Computed values

## cubic Y₂O₃, interstitial H, charge 0, spin 1/2, about C3 symmetry, nucleus: O with 4 Y at 2.26 to 2.32 Å and 1 H at 2.51 Å, 2.51 Å from the atom with the most spin, mean of 3 alike
PBEsol on HSE06 geometries results
remark: this charge is never the stable one
¹⁷O isotropic hyperfine coupling constant: -9.97 MHz
¹⁷O anisotropic hfi parameter (A∥ − a)/2: -9.06 MHz
¹⁷O nuclear quadrupole coupling e²Qq/h: -1.03 MHz
spin density integrated over the atom's Voronoi cell: 0.057 electrons

## an O vacancy near the interface of nitrided SiO2 on the polar faces of 4H-SiC, 4.6 Å into the amorphous SiO2 from interface 1, the Si face, (0001), of 4H-SiC against nitrided SiO2, at a site bonded to 2 Si
HSE results
remark: one site in one model; one charge is only metastable; this method missed its lab check; includes rebonding
vertical transition level for charge +1 to 0 above the VBM of 4H-SiC: 3.01 eV
reorganization energy in the final charge state, q = +1 → 0: 3.50 eV
ΔQ = (Σ mi ΔR_i²)^½ between charge states +1 and 0: 12.2 amu^½ Å

## non-crystalline HfO₂ with 6.7 surface OH groups per square nanometer, trimethylindium adsorbed, 1.19 nm² cell, gas at 10 Pa
transition-state theory on HSE06-D3(BJ)//r²SCAN+rVV10 results
remark: not checked against measurements; one patch of a glass that a learned potential made
log10(θ) at adsorption-desorption equilibrium for the intact molecule, 250 °C, reactions ignored: -1.8

## adsorbed SiH₂I₂ on Ni/Si-terminated NiSi(111)
rev-vdW-DF2 results
remark: this method missed its lab check; some starts fell apart, so it may be short-lived
ΔE_ads (negative for stable adsorption): -0.68 eV
formation energy w.r.t. HI(g) + SiH₄(g) + H₂(g): -2.01 eV

## InGaZnO₄ in the amorphous phase, H atom (neighbours Zn at 1.78 Å (which has 4 O), Zn at 1.84 Å (4 O); nearest O at 2.36 and 2.58 Å) with the most spin in its sphere at an O vacancy holding two H (charge +1; as two H on metals; the missing O was bonded to 2 In, 1 Ga and 1 Zn; nearest metals Ga at 2.1 Å, In at 2.2 Å, Zn at 2.3 Å, In at 2.5 Å and Zn at 3.2 Å)
r²SCAN results
remark: a learned potential made the glass; the structure isn't a minimum in HSE06; this form is never the stable one in HSE06
integrated s spin density within the atom's PAW sphere: 0.191 electrons

## hexafluorobutadiene adsorbed on a free sheet of graphene, coverage 0.77 per nm², intact
rev-vdW-DF2//r²SCAN+rVV10 results
remark: not checked against measurements
binding energy to the surface (negative if bound): -0.40 eV

## amorphous Ga-Zn mixed oxide with a molar Ga-to-Zn ratio of 1:1, Zn atom (bonded to 4 O; 2.57 Å from the defect) at interstitial H (charge +1; as a hydroxyl; nearest metals Ga at 2.4 Å, Ga at 2.6 Å, Zn at 2.6 Å, Zn at 2.6 Å and Zn at 2.6 Å)
LAK on r²SCAN geometries results
remark: such values missed their lab check; a learned potential made the glass; includes a lasting rearrangement of the glass
⁶⁷Zn NMR quadrupolar coupling parameter C_Q: 30.6 MHz

## isolated slab with 6 metal-atom layers built from bulk ferroelectric Pca21 HfO₂ in the (001) orientation, polar axis c, 1×2 cell, with 2 × (OH⁻ added on the positive face and H⁺ added on the negative face), doped with 1 Nb for Hf and 1 N for O per 52 Å² cell, dopants in the outermost cation layer at the polarization's positive face
r²SCAN+rVV10 results
remark: not checked against measurements; includes a lasting rearrangement of the host; sensitive to the arrangement of H
dopant-induced shift in the vacuum-level step ΔE_vac (P+ surface minus P− surface): -0.56 eV